Within PBEsol, orthorhombic LaCoO2Se (Pmm2, no. 25) is found to have a bulk modulus B of 112 GPa.
Within SevenNet-l3i5 (machine-learned potential), AlPb2TaO6 (Amm2) is found to have a bulk modulus B of 171 GPa.